BAl2N2As (No. 156) was studied in WC, where its mean electron effective mass equals 0.27 electron masses.
Li3AgI4 (No. 38) was studied in vdW-DF3-opt1, where its mean electron effective mass equals 0.28 electron masses.
Within AM05, Zn8S5Se2Te (No. 156) (remark: doubtful: the gap is so narrow that the bands may be inverted) is found to have a mean electron effective mass of 0.13 electron masses.
Within LDA, KLiZn3O4 (No. 8) (biaxially strained by +1.5% in the (001) plane, cell otherwise fixed) is found to have a mean electron effective mass of 0.28 electron masses.
Cs3SbO4 (No. 44) was studied in PBEsol, where its mean electron effective mass equals 0.42 electron masses.
In the lab, P (black phosphorus, Cmce) at ambient pressure shows an electron mass of 0.291 m_e (single crystal, cyclotron mass, field perpendicular to ac plane, 1.3-3.2 meV, cyclotron resonance). P (R-3m) (at 2 GPa) was studied in HSE06+D3, where its mean electron effective mass equals 0.33 electron masses.
Measurements on unstrained ZnSiP2 (I-42d) find an electron mass of 0.11 m_e. chalcopyrite-type ZnSiP2 (biaxially strained by -2.4% in the (110) plane, cell otherwise fixed) was studied in N12, where its mean electron effective mass equals 0.35 electron masses.
AlB4N5 (Imm2) was studied in mTASK, where its mean electron effective mass equals 0.36 electron masses.